Simulation summary

[DFT (LDA)] LaB6 (Pm-3m): formation energy = -0.54 eV/atom [measured: formation enthalpy = -400 kJ/mol (cubic hexaboride)]
[DFT (PBEsol)] LiCrTe2 (P-3m1): formation energy = -0.48 eV/atom
[DFT (LDA)] CsCl-type KBr: computed smallest direct gap = 4.429 eV [measured: KBr (NaCl structure, Fm-3m): band gap = 7.5 eV (approximate value)]
[PBE+U] Na2CoMnO4 (P2/c): largest spin moment on one atom = 3.190 μB
[DFT (LDA)] SnGeC14 (P-4m2), +1% biaxial strain in the (001) plane, other dimensions held: energy relative to the unstrained cell = 3.655 meV/atom, mean in-plane stress, positive in tension = 7.865 GPa
[DFT (PBEsol)] Ba2ZrTiO6 (P4/mmm): formation energy = -3.29 eV/atom
[revPBE] Hg6PAs (P-6m2), 1 GPa: computed band gap = 0.00 eV
[DFT (LDA)] CsCl-type ScAl, same cell size and shape as ScPt: Poisson's ratio (Hill average) = 0.286